Computed values

Compound & Case & Functional & Remark & E$_{FS}$ − E(site⁰) − E(H$_{2}$, gas) [eV] \\
\hline
a regular Al-O bond near the interface of amorphous Al2O3 on monolayer MoS2 & 2.1 Å into the amorphous Al2O3 from interface 1, total charge 0, reaction: Al-O + H2 → Al-H + H-O & RPBE & one path at one site in one model; may include a change elsewhere in the stack; the end differs between HSE06 and r2SCAN; not checked against measurements & 2.37 \\